Simulation summary

* Al₃B₃N₃SbP₂ [P31m, trigonal], +1.5% (0001) biaxial strain, out-of-plane dimension fixed: DD-r2SCANH computed smallest direct gap 1.368 eV, median energy of the optical transitions 6.494 eV